DFT results

At the WC level, TiTaRu4 (F-43m) (remark: doubtful: it includes the strain energy of another functional's geometry) shows an E$_f$ of -0.08 eV/atom. At the PW91 level, trigonal ScGaAs$_2$ (P3m1) shows a calculated bandgap energy of 0.74 eV. According to RPBE, rhombohedral Al$_2$PAs (R3m) has a calculated bandgap energy of 1.53 eV. According to GGA-PBEsol, GeSi3O8 (C2/m) has a bulk modulus K of 276 GPa. According to GGA-PBE, ScInN2 (P4/mmm) has a calculated bandgap energy of 0.33 eV. According to SevenNet-l3i5 (machine-learned potential), Cs3Ta2NbO9 (P-3m1) has a C$_{44}$ of 116.6 GPa. At the PET-OMAD-S (machine-learned potential) level, rhombohedral AgCu$_2$Al (R3m) (at 6 GPa) shows a volume of 12.9 Å³/atom. According to GGA-PBEsol, K2MnF4 (I4/mmm) (+1% biaxial strain in the (001) plane, other dimensions held) has a calculated bandgap energy of 2.03 eV. According to PET-OMat-S (machine-learned potential), rhombohedral BiMn$_2$SbO$_6$ (R3) (ε$_{biax}$ = +1.5% in the (0001) plane) has a strain-induced change in total energy of 4.160 meV atom⁻¹ and an average of the two in-plane principal stresses (tension taken as positive) of 3.278 GPa. According to GGA-PBE, monoclinic NaBiO$_2$ (C2/m) has an orientationally averaged effective hole mass (harmonic average) of 4.700 mₑ and a relative energy vs. the P4mm polymorph of -49.57 meV atom⁻¹. At the PBE+D3(BJ) level, hexagonal W$_3$MoS$_8$ (P-6m2) (ε$_{biax}$ = -1.2% in the (0001) plane) shows an orientationally averaged effective hole mass (harmonic average) of 0.724 mₑ, a strain-induced change in total energy of 4.993 meV atom⁻¹ and an average of the two in-plane principal stresses (tension taken as positive) of -3.748 GPa. At the LDA level, orthorhombic Ru$_4$IrCu$_3$Al$_6$ (Amm2) shows a N(E) within ~0.4 eV of E$_F$ of 0.498 states/eV per atom. According to GGA-PBE, Al$_3$GaInN$_5$ (R3m, no. 160) (under biaxial strain of -2% in the (0001) plane) has a relative change in the (0001) interplanar spacing of 0.827 %. At the GGA-PBEsol level, tetragonal SrMnCoAs$_2$ (I-4m2) (+1.6% (001) biaxial strain, out-of-plane dimension fixed) (remark: doubtful) shows a N(E) within ~0.2 eV of E$_F$ of 0.765 states/eV per atom, a spin polarisation near the Fermi level of -32.19 %, a highest spin magnetic moment among all atomic sites of 1.796 μB, a strain-induced change in total energy of 5.413 meV atom⁻¹ and an average of the two in-plane principal stresses (tension taken as positive) of 3.019 GPa. At the MACE-MPA-0 (machine-learned potential) level, orthorhombic HfSi$_3$O$_8$ (Cmmm) shows an E$_f$ of -2.89 eV/atom. According to r²SCAN, corundum-type In$_2$O$_3$ (R-3c) (sheared by +3% between the [1-100] and [0001] axes) has a softest optical mode frequency at q = 0 (negative if unstable) of 126.6 cm^-1, an average high-frequency dielectric constant of 4.475 and a long-wavelength index of refraction (isotropic average) of 2.115. In the lab, unstrained In2O3 (Ia-3) shows an electronic permittivity of 4.5 and a refractive index of 1.95 (at 1250 nm). According to r²SCAN, wurtzite InP (P63mc) has a bulk modulus K of 68 GPa. In the lab, InP (cubic, F-43m) shows a bulk modulus of 71 GPa. According to LDA, tetragonal Al$_2$AsSb (P4/mmm) (at 2 GPa) has a N(E) within ~0.2 eV of E$_F$ of 0.513 states/eV per atom. According to PET-MAD-S 1.6 (machine-learned potential), rhombohedral Mg$_2$AsF (R3m) has a volume of 18.4 Å³/atom. At the r²SCAN level, Mn3Ni3Sn2 (Pm) (+2.4% uniaxial strain along [100], other dimensions held) shows a N(E) within ~0.2 eV of E$_F$ of 0.507 states/eV per atom, a spin polarisation near the Fermi level of -10.10 % and a highest spin magnetic moment among all atomic sites of 3.811 μB. At the r²SCAN level, tetragonal TiNb$_2$MoCo$_8$ (P-4m2) (ε$_{biax}$ = -2% in the (100) plane) (remark: doubtful) shows a calculated bandgap energy of 0.00 eV. According to vdW-DF-cx, tetragonal Cu$_2$CN$_2$ (I4/mmm) (-2.25% (100) biaxial strain, out-of-plane dimension fixed) (remark: without LO-TO splitting) has a highest-frequency Γ mode without LO–TO splitting of 1995 cm^-1. At the PET-OMAD-S+D3(BJ) (machine-learned potential) level, PbSi5N8 (Pm) shows an E$_f$ of -0.82 eV/atom. At the GGA-PBE level, K2ZrWCl6 (P-3m1) shows an E$_f$ of -1.31 eV/atom.